Computed values

| Compound | Symmetry | System | Method | Result |
|---|---|---|---|---|
| Zr$_6$O$_2$N | #162 | - | SevenNet-0 (machine-learned potential) | lowest optical phonon at the zone centre (negative if imaginary) 112.6 cm⁻¹ |
| Fe$_2$Rh$_2$Pd$_3$ | #160 | - | hybrid DFT (HSE06) | magnetic moment 1.31 μB per atom |
| NbSe2Cl2 | - | sheet, -1% uniaxial strain in its plane, at right angles to a shortest lattice vector | DFT (PBEsol) | electron affinity 4.17 eV |
| C$_4$H$_{12}$Br$_4$CuN$_2$ | #15 | pressure: 3 GPa | r²SCAN+D3(BJ) | largest spin moment on one atom 0.487 μB |
| V$_2$MoO$_6$ | #162 | +3.6% equibiaxial strain in (0001) | DFT (r2SCAN) | magnetic moment 0.44 μB per atom |
| ZrCoZn$_5$ | #123 | -0.8% equibiaxial strain in (001) | DFT (r2SCAN) | density of states within about 0.2 eV of the Fermi level 0.630 states/eV per atom; energy relative to the unstrained cell 0.856 meV/atom; mean in-plane stress, positive in tension -0.508 GPa |
| Fe$_2$Pt$_2$PdNi | #99 | - | PET-OMat-S (machine-learned potential) | formation energy -0.15 eV per atom |
| Nb$_3$Pt | #223 | cell parameters taken from Hf$_3$Pt | optPBE-vdW | density of states within about 0.2 eV of the Fermi level 1.523 states/eV per atom |